Simulation summary

Calculations on vacant O site near the boundary between non-crystalline SiO2 and non-crystalline InGaZnO4 (model 2) (0.5 Å into the amorphous InGaZnO4 from interface 2, at a site bonded to 2 In + 1 Si) with TASK (remark: one site in one model; the glass itself may hold the carrier; the defect moves or rebonds away from this site; not converged with the cell's size; a lower structure may be missing; the same calculation in HSE06 missed its lab check) yield a (+2/0) charge transition level above the a-InGaZnO4 VBM of 2.37 eV. With hybrid DFT (HSE06), we obtain for hydrogen interstitial near the heterointerface of an amorphous Al2O3 film on amorphous InGaZnO4 (0.1 Å into the amorphous Al2O3 from interface 2, bonded to 1 O at charge +1, bonded to 1 Ga at charge -1) (remark: one site in one model; one charge is only metastable; its depth differs with its charge; this method missed its lab check) a (+1/-1) charge transition level above the a-InGaZnO4 VBM of 4.01 eV, a trap depth below the conduction band of amorphous InGaZnO4, +1/-1 transition of -1.39 eV, a (+1/-1) charge transition level above the a-Al2O3 VBM of 3.88 eV and a trap depth below the conduction band of amorphous Al2O3, +1/-1 transition of 1.56 eV.